First-principles data

Q: What does DFT-r2SCAN give for V3B4 in Immm, #71?
A: The permittivity at 633 nm (ε1) is 3.2 and the permittivity at 633 nm (ε2) is 24.

Q: What does DFT-r2SCAN give for Pd6InGa in P4/mmm?
A: The permittivity at 633 nm (ε1) is -9.0 and the permittivity at 633 nm (ε2) is 35.

Q: What does DFT-r2SCAN give for CuAu6Sn in C2/m?
A: The permittivity at 633 nm (ε1) is -16 and the permittivity at 633 nm (ε2) is 12.

Q: What does DFT-r2SCAN give for BiHf3 in Cmcm, #63?
A: The permittivity at 633 nm (ε1) is 4.2 and the permittivity at 633 nm (ε2) is 23.

Task: estimate the DFT-r2SCAN result for La8Al2Sn in Immm.
Answer: permittivity at 633 nm (ε1) -8.6 and permittivity at 633 nm (ε2) 21

Q: What does DFT-r2SCAN give for Ga4Ir5Ta in P4/mmm, #123?
A: The permittivity at 633 nm (ε1) is 1.2 and the permittivity at 633 nm (ε2) is 15.

Q: What does DFT-r2SCAN give for SrMg2AuSi in I4mm?
A: The permittivity at 633 nm (ε1) is 6.7 and the permittivity at 633 nm (ε2) is 22.

Task: estimate the DFT-r2SCAN result for Ni4Sc5Ge6 in Immm, #71.
Answer: permittivity at 633 nm (ε1) 6.3 and permittivity at 633 nm (ε2) 22

Q: What does DFT-r2SCAN give for NiGd in Cmcm, #63?
A: The permittivity at 633 nm (ε1) is -2.7 and the permittivity at 633 nm (ε2) is 21.

Task: estimate the DFT-r2SCAN result for IrNi3Ca2Si4 in P-4m2, #115.
Answer: permittivity at 633 nm (ε1) -5.3 and permittivity at 633 nm (ε2) 16

Q: What does DFT-r2SCAN give for Ga2Rh2Ca in P4/mbm, #127?
A: The permittivity at 633 nm (ε1) is 0.10 and the permittivity at 633 nm (ε2) is 17.

Q: What does DFT-r2SCAN give for Zn3Ba2Si4 in C2/m, #12?
A: The permittivity at 633 nm (ε1) is 6.0 and the permittivity at 633 nm (ε2) is 20.

Q: What does DFT-r2SCAN give for Au6La2Ge3 in P-62m, #189?
A: The permittivity at 633 nm (ε1) is -2.3 and the permittivity at 633 nm (ε2) is 16.

Task: estimate the DFT-r2SCAN result for MnAgSe2 in P-3m1, #164.
Answer: permittivity at 633 nm (ε1) 3.4 and permittivity at 633 nm (ε2) 4.1

Task: estimate the DFT-r2SCAN result for GaCdPr in P-62m, #189.
Answer: permittivity at 633 nm (ε1) 7.7 and permittivity at 633 nm (ε2) 28

Q: What does DFT-r2SCAN give for InZrHf2C in P4/mmm, #123?
A: The permittivity at 633 nm (ε1) is 14 and the permittivity at 633 nm (ε2) is 13.

Q: What does DFT-r2SCAN give for In2PdSr in Cmcm, #63?
A: The permittivity at 633 nm (ε1) is -1.7 and the permittivity at 633 nm (ε2) is 14.

Q: What does DFT-r2SCAN give for SnGaPd6 in P4/mmm, #123?
A: The permittivity at 633 nm (ε1) is -6.1 and the permittivity at 633 nm (ε2) is 37.

Task: estimate the DFT-r2SCAN result for Ga3RhSr in I4mm, #107.
Answer: permittivity at 633 nm (ε1) -15 and permittivity at 633 nm (ε2) 13

Q: What does DFT-r2SCAN give for NbVP in P-62m?
A: The permittivity at 633 nm (ε1) is 0.90 and the permittivity at 633 nm (ε2) is 35.

Task: estimate the DFT-r2SCAN result for Mn3Cr in P-4m2, #115.
Answer: permittivity at 633 nm (ε1) 5.2 and permittivity at 633 nm (ε2) 18

Q: What does DFT-r2SCAN give for GaIr2MgSc4 in R-3m, #166?
A: The permittivity at 633 nm (ε1) is 1.0 and the permittivity at 633 nm (ε2) is 12.

Q: What does DFT-r2SCAN give for BaRu2Si2 in I4/mmm?
A: The permittivity at 633 nm (ε1) is 5.5 and the permittivity at 633 nm (ε2) is 13.

Task: estimate the DFT-r2SCAN result for MgZn2-type Au2K.
Answer: permittivity at 633 nm (ε1) -0.15 and permittivity at 633 nm (ε2) 6.7